r2SCAN+D3(BJ)-ATM predicts that Ca2In4S5O3 (No. 8) has a hole mass (harmonic mean over directions) of 0.740 m_e. GGA-PBEsol predicts that In2Se (No. 166) (remark: without LO-TO splitting) has a highest zone-center phonon frequency of 144 cm-1. r²SCAN predicts that CaLaSe2 (No. 123) has a density of states within about 0.2 eV of the Fermi level of 0.331 states/eV per atom, a mean Fermi velocity of 7.206 10⁵ m/s, a shear modulus (Hill average) of 36.84 GPa, a Young's modulus (Hill average) of 92.43 GPa, an elastic constant C11 of 110.4 GPa and an elastic constant C12 of 61.36 GPa. r2SCAN+SOC predicts that AuCuAg (P3m1) (remark: doubtful: it includes the strain energy of another functional's geometry) has a formation energy of 0.03 eV/atom. optB88-vdW gives Ca3PIBr2 (No. 123) a formation energy of -1.96 eV/atom. r²SCAN predicts that YScGa2 (Amm2) has a formation energy of -0.72 eV/atom. MACE-MPA-0 (machine-learned potential) gives Zn6S2TeSe3 (No. 1) (+1.5% uniaxial deformation along [001]) a volume of 23.5 Å³/atom. HSE06+BSE predicts that COS (No. 160) has a binding energy of the lowest direct exciton of 4.186 eV and an energy of the lowest bright exciton of 4.902 eV. WC predicts that Ni5Al3 (No. 65) (+3% (010) biaxial strain) has a density of states within about 0.2 eV of the Fermi level of 0.465 states/eV per atom. PET-OMAD-S (machine-learned potential) gives Al2ScPd3 (P4/mmm) a bulk modulus of 137 GPa. HSE predicts that MgCd3SeS3 (No. 160) (remark: doubtful: it includes the strain energy of another functional's geometry) has an energy of mixing from MgCd3S4 and MgCd3Se4 in the P-43m structure of 4.979 meV/atom. r²SCAN predicts that Zr6CSb (No. 148) (keeping the Ti6CSb lattice) has a resistivity from phonons at 300 K (in the basal plane) of 84.05 μΩ cm, a resistivity from phonons at 300 K (along c) of 70.85 μΩ cm, an electron-phonon coupling constant λ of 0.675 and an electrons' mean free path at 300 K of 2.172 nm. PET-MAD-S 1.6 (machine-learned potential) predicts that orthorhombic LaGaO3 (Pnma) (+3% shear strain between [001] and [010]) has an energy relative to the unstrained cell of 3.204 meV/atom and a shear stress of 2.879 GPa. AM05 predicts that NaAuSrSe2 (P2/c) has a hole mass (harmonic mean over directions) of 0.639 m_e. SCAN predicts that Mg3Cu2 (P-3m1) has a volume of 17.6 Å³/atom. revTPSS predicts that Cd2Be2S3Se (No. 38) (under 10 GPa pressure) has a volume of 18.0 Å³/atom. AM05 gives Pt2Te (No. 194) a density of states within about 0.2 eV of the Fermi level of 0.482 states/eV per atom. PET-OMat-S (machine-learned potential) predicts that CuHg2GaTe4 (No. 82) has a volume of 32.2 Å³/atom. GGA-PBEsol gives Mg4MnSe2Te3 (No. 44) (keeping the Cd4MnSe2Te3 lattice) (remark: without LO-TO splitting) a highest zone-center phonon frequency of 286 cm-1. PET-OMAD-S (machine-learned potential) gives ReB2-type RuB2 (+2% uniaxial deformation along [0001]) (remark: without LO-TO splitting) a highest zone-center phonon frequency of 717 cm-1. HSE predicts that LiMgHgAs (No. 216) has a calculated smallest direct gap of 0.225 eV. Stillinger-Weber (force field) gives Zn6S3Se2Te (No. 156) (+0.75% (0001) biaxial strain) (remark: without LO-TO splitting) a highest zone-center phonon frequency of 446 cm-1. PET-OMat-S (machine-learned potential) gives Rb2LiBi (No. 63) (remark: without LO-TO splitting) a highest zone-center phonon frequency of 392 cm-1. PET-OMat-S (machine-learned potential) gives HfRu4VN6 (P3m1) a volume of 10.2 Å³/atom.